r²SCAN run on Cd3CaSr2Sb4 in No. 122 finished: energy of formation = -0.69 eV/atom
time-dependent r2SCAN run on Be3PtIr3Os in No. 99 finished: main peak of electron energy loss by TDDFT = 28.6 eV
r2SCAN with independent particles and G0W0's gap, at 1550 nm run on RbB5C in Pm, gap: G0W0, wavelength: 1550, thickness: 500 finished: refractive index at 1550 nm, if that lies below the direct gap = 2.42, birefringence at 1550 nm, if that lies below the direct gap = 0.023
r2SCAN+rVV10 run on LiB2C2 in P-3m1 finished: volume = 8.3 Å³/atom
anisotropic Eliashberg theory in PBEsol run on MgAgSb in F-43m finished: superconducting temperature by anisotropic Eliashberg theory = 0.0 K
HSE06 run on CdKI in No. 129 finished: theoretical band gap = 3.17 eV
r2SCAN+rVV10 run on RbCl3 in No. 62 (remark: without LO-TO splitting) finished: top optical phonon = 332 cm-1
a calculation of effective masses (r2SCAN on HSE06's structure, without spin-orbit coupling) run on BiGeO6As in No. 1 finished: hole mass in the lightest direction = 1.64 mₑ, hole mass in the heaviest direction = 6.40 mₑ, holes' distance to the next band at their edge = 0.39 eV, electrons' least distance to the next band, among the states near their edge = 0.79 eV, holes' least distance to the next band, among the states near their edge = 0.27 eV
r²SCAN run on SnBeF4 in No. 11 finished: volume = 14.4 Å³/atom
PBEsol run on HfGeAs in P4/nmm finished: net moment = 0.00 μB/atom
r²SCAN run on Tl3RbBr3Cl in No. 221 finished: energy of formation = -1.27 eV/atom
r2SCAN, of the electrons alone, at long wavelengths run on OsCaBaH6 in No. 216 finished: refractive index = 2.061, birefringence = 0.000